Computed values

Q: What does r²SCAN give for CaIn2B2O7 in R32 (external pressure of 2 GPa) (remark: without LO-TO splitting)?
A: The highest phonon wavenumber at q = 0 (without LO–TO splitting) is 1276 cm-1.

Q: What does MACE-MPA-0 (machine-learned potential) give for BaSrB2Se5 in P1?
A: The isotropic shear modulus μ (Hill approximation) is 7.77 GPa, the E_Hill is 20.34 GPa, the ν (Hill average) is 0.310, the aggregate compressional wave velocity VP is 2.704 km/s, the transverse sound velocity vt of the polycrystalline aggregate is 1.420 km/s and the θD from elastic constants is 150.9 K.